EuAgTeF (space group #129); r2SCAN (remark: doubtful); directionally averaged hole effective mass (harmonic mean): 3.325 m0
CaTiF6 (space group Fm-3m), +2% biaxial strain in the (001) plane, other dimensions held; WC (remark: doubtful); directionally averaged hole effective mass (harmonic mean): 5.334 m0
Mg4TiSnO8 (space group #2); PBEsol (remark: doubtful); directionally averaged hole effective mass (harmonic mean): 2.204 m0
CdSnO3 (space group R32); LDA (remark: doubtful); directionally averaged hole effective mass (harmonic mean): 1.583 m0
Al2SnO5 (space group Pnnm); PBEsol; directionally averaged hole effective mass (harmonic mean): 2.302 m0
ZrSn2S6 (space group #148); LDA (remark: doubtful: the gap is so narrow that the bands may be inverted); directionally averaged hole effective mass (harmonic mean): 0.630 m0
Sr3Bi2Te6 (space group #166); TASK; directionally averaged hole effective mass (harmonic mean): 0.547 m0
C2H7NS (space group #9), at 3 GPa; r2SCAN+D3(BJ); directionally averaged hole effective mass (harmonic mean): 1.182 m0
SnGe3Se3Te (space group #6), +1.12% shear deformation between [010] and [100]; GLLB-SC; directionally averaged hole effective mass (harmonic mean): 0.441 m0
Rb2LaBiS4 (space group #10), at 1 GPa; rSCAN; directionally averaged hole effective mass (harmonic mean): 0.697 m0
CrSeBr (space group C2/m), on the lattice of CrTeBr; r2SCAN+rVV10; directionally averaged hole effective mass (harmonic mean): 2.301 m0; largest local magnetic moment (spin contribution): 3.171 μB
Pb2H4O2SSe (space group #7); rVV10; directionally averaged hole effective mass (harmonic mean): 0.637 m0
MgGa2SnN4 (space group Pmm2); AK13 (remark: doubtful); directionally averaged hole effective mass (harmonic mean): 1.432 m0
Ba2Pb4TiO8 (space group #139); PBEsol; directionally averaged hole effective mass (harmonic mean): 0.302 m0; median energy of optical excitations: 3.962 eV
cesium tetrafluoroantimonate(III) (CsSbF4) (space group #5); SCAN (remark: doubtful); directionally averaged hole effective mass (harmonic mean): 4.857 m0
C4H8N2O2Se (space group #2), under biaxial strain of -1% in the (010) plane; r2SCAN+D3(BJ) (remark: doubtful: the cell may not be fully relaxed); directionally averaged hole effective mass (harmonic mean): 3.426 m0
CaZrN2O8 (space group P-3); AK13 (remark: doubtful); directionally averaged hole effective mass (harmonic mean): 2.128 m0
HfSn2S6 (space group #12); r2SCAN+D3(BJ); directionally averaged hole effective mass (harmonic mean): 0.754 m0
BaCaBiBr (space group #166); LAK; directionally averaged hole effective mass (harmonic mean): 1.498 m0
Ga2Al5Sb7 (space group R3m), +2% biaxial strain in the (0001) plane, other dimensions held; r2SCAN; directionally averaged hole effective mass (harmonic mean): 0.142 m0; energy relative to the unstrained structure: 9.565 meV/atom; mean biaxial stress (tension positive): 2.515 GPa
CsCN5O2 (space group Cc); PBEsol (remark: doubtful); directionally averaged hole effective mass (harmonic mean): 8.938 m0
Ag2CdSiS2Se2 (space group #5), +1.6% uniaxial deformation along [010]; PBEsol; directionally averaged hole effective mass (harmonic mean): 1.025 m0; energy relative to the unstrained structure: 0.523 meV/atom; σ (uniaxial, tension positive): 0.481 GPa
SrGe2I6 (space group #12), under biaxial strain of +2% in the (001) plane; r2SCAN+rVV10 (remark: doubtful: two programs disagree under rev-vdW-DF2); directionally averaged hole effective mass (harmonic mean): 0.886 m0
Y3NbO7 (space group #62); r2SCAN; directionally averaged hole effective mass (harmonic mean): 2.946 m0; GH: 79.22 GPa; VRH Young's modulus: 199.8 GPa; Hill-averaged Poisson ratio: 0.261; aggregate compressional wave velocity VP: 6.746 km/s [observed: Y3NbO7 (Fm-3m): Young's modulus 236 GPa]
C6H22Br4N2Sn (space group #2), at 3 GPa; EV93; directionally averaged hole effective mass (harmonic mean): 2.567 m0
BaZnGe2O6 (space group R-3); PBEsol+D3(BJ)+U; directionally averaged hole effective mass (harmonic mean): 1.752 m0
InGa2AlSb4 (space group Aem2); PBEsol (remark: doubtful: the gap is so narrow that the bands may be inverted); directionally averaged hole effective mass (harmonic mean): 0.044 m0
C6H14O5 (space group C2), at 3 GPa; r2SCAN+D3(BJ) (remark: doubtful); directionally averaged hole effective mass (harmonic mean): 1.963 m0
ZnInPTe (space group #160); N12; directionally averaged hole effective mass (harmonic mean): 0.173 m0; GH: 29.07 GPa; VRH Young's modulus: 74.66 GPa; C11: 104.5 GPa; C12: 38.56 GPa
nitrogen (N) (space group #2), at 1 GPa; r2SCAN+D3(BJ); directionally averaged hole effective mass (harmonic mean): 4.338 m0
barium digermanate (BaGe2O5) (space group #12); PBEsol; directionally averaged hole effective mass (harmonic mean): 4.165 m0
C6H8Cl2N2Ni (space group #13); optB86b-vdW+U (remark: doubtful); directionally averaged hole effective mass (harmonic mean): 3.080 m0